Calculated properties

When a freestanding (101)-oriented HfO₂ thin film 8 cation layers thick, cut from the ferroelectric orthorhombic Pca2_1 phase (polar axis c, with 1 NH3 taken up on each face per 36 Å² cell) is calculated with r²SCAN on r²SCAN+rVV10 geometries (remark: not checked against measurements; includes the effect of the field from its faces' net charge; it may have no barrier to the lower form; only metastable), the surface excess energy per unit area relative to the parent crystal and gaseous NH₃ at 0 K, averaged over both sides is 1.325 J m-2, the excess energy over the bulk monoclinic (P21/c) polymorph and free NH₃ molecules at 0 K is 438.0 meV per cation and the ΔE_ads per NH₃ vs. the bare slab (exothermic if negative) is -1.756 eV. We ran one-shot HSE06 on r²SCAN+rVV10 orbitals and geometries on a suspended 2-cation-layer-thick TiO₂ membrane cut parallel to the (112) plane of anatase (I41/amd) (bare) (remark: not checked against measurements; the film left that phase as it relaxed, and what it became depends on the search) and found that its surface excess energy per unit area relative to the parent crystal, averaged over both sides is 0.604 J m-2. When a free-standing (100) film of 8 cation layers cut from tetragonal (P42/nmc) ZrO2 (indexed on a 3.6 × 3.6 × 5.2 Å cell, at -3% biaxial strain, bare) is calculated with r²SCAN on r²SCAN+rVV10 geometries (remark: not checked against measurements; the film left that phase as it relaxed, and what it became depends on the search), the (E_slab − N·E_bulk)/(2A), with E_bulk at the same strain as the slab is 1.215 J m-2, the excess energy over the strain-free bulk monoclinic polymorph (P21/c) is 488.6 meV per cation and the magnitude of the vacuum potential step across the slab is 0.00 eV. When a free-standing (110) film of 4 cation layers cut from tetragonal (P42/nmc) Hf0.5Zr0.5O2 (indexed on a 3.6 × 3.6 × 5.2 Å cell, Hf and Zr in alternate planes, with 2 × (O replaced by 2 F) on each face per 26 Å² cell) is calculated with HSE06 on r²SCAN+rVV10 geometries (remark: not checked against measurements; the film left that phase as it relaxed, and what it became depends on the search), the slab excess energy over the bulk crystal and isolated HF and H₂O at 0 K, divided by the combined area of both faces is -1.613 J m-2, the ΔE vs. bulk m-phase (P21/c) and free HF and H₂O at 0 K is -535.4 meV per cation and the magnitude of the vacuum potential step across the slab is 0.00 eV.